the elementary step SiIOCH(CH$_{2}$N(CH$_{3}$)$_{2}$)(CH$_{3}$)* → dmap* + SiI* on NiSi(111) with Ni/Si termination (dmap: 1-dimethylamino-2-propoxide) was studied in optB88-vdW//rev-vdW-DF2 (remark: the same calculation in rev-vdW-DF2 missed its lab check; close to its periodic image, so may depend on the cell's size; the barrier may be too low, as DFT didn't follow the whole path), where its barrier height from the adsorbed reactant to the transition state equals 0.12 eV.
the loss of one H atom from adsorbed BH$_{2}$ to the Ru(10$\bar{1}$5) surface, leaving BH* and H* was studied in r2SCAN+rVV10//rev-vdW-DF2 (remark: the same calculation in rev-vdW-DF2 missed its lab check), where its barrier height from the adsorbed reactant to the transition state equals 0.15 eV.
splitting of Mo(CO)4* into co-products Mo(CO)3* and CO* on the (110) face of molybdenum was studied in optB88-vdW//rev-vdW-DF2 (remark: the same calculation in rev-vdW-DF2 missed its lab check), where its barrier height from the adsorbed reactant to the transition state equals 0.20 eV.
Within r2SCAN+rVV10//rev-vdW-DF2, splitting of CNC(CH3)NCO* into co-products CH3C(N)NC* and CO* on the (111) face of iridium (remark: the same calculation in rev-vdW-DF2 missed its lab check) is found to have a barrier height from the adsorbed reactant to the transition state of 0.69 eV.
Within rev-vdW-DF2, the reaction CCHCHCCHC(C)O* → CCHCHCCHCO* + C* on Rh(211) (remark: this method missed its lab check) is found to have a barrier height from the adsorbed reactant to the transition state of 0.66 eV.
the surface reaction CH$_{3}$NH_ads → CH$_{3}$_ads + NH_ads over Ni(111) was studied in r2SCAN+rVV10//rev-vdW-DF2 (remark: the same calculation in rev-vdW-DF2 missed its lab check), where its barrier height from the adsorbed reactant to the transition state equals 1.26 eV.
Within r2SCAN+rVV10//rev-vdW-DF2, the reaction CoO(Cp)* → CoO* + (Cp)* on Co(0001) (remark: the same calculation in rev-vdW-DF2 missed its lab check; the saddle has no imaginary mode on a rigid slab; its magnetic state may differ from rev-vdW-DF2's; the barrier may be far too high, as the path may not begin at the reactant's lowest pose) is found to have a barrier height from the adsorbed reactant to the transition state of 0.72 eV.
Within RPBE//rev-vdW-DF2, the reaction HCO* → CO* + H* on Si-terminated C49-TiSi2(021) (axes a < c < b) is found to have a barrier height from the adsorbed reactant to the transition state of 1.12 eV.
surface decomposition of CH$_{3}$CH$_{2}$CH$_{2}$CH$_{2}$* to CH$_{3}$CH$_{2}$CH$_{2}$CH* + H* on the Si termination of Mo$_{3}$Si(110) was studied in RPBE//rev-vdW-DF2, where its barrier height from the adsorbed reactant to the transition state equals 0.97 eV.
the reaction CH3NHCCH2* → CH2CNHCH2* + H* on Co/Si-terminated CoSi(100) was studied in RPBE//rev-vdW-DF2, where its barrier height from the adsorbed reactant to the transition state equals 1.09 eV.
Within optB88-vdW//rev-vdW-DF2, the reaction Al(CH3CH(CH2)CH3)* → Al* + CH3CH(CH2)CH3* on Al/Ir-terminated IrAl(110) (remark: the same calculation in rev-vdW-DF2 missed its lab check; a much lower path may exist) is found to have a barrier height from the adsorbed reactant to the transition state of 1.59 eV.
Within optB88-vdW//rev-vdW-DF2, H loss from CHC* to give C2* and H* on the Si-terminated (210) facet of TiSi (axis convention b < c < a) (remark: the same calculation in rev-vdW-DF2 missed its lab check) is found to have a barrier height from the adsorbed reactant to the transition state of 1.19 eV.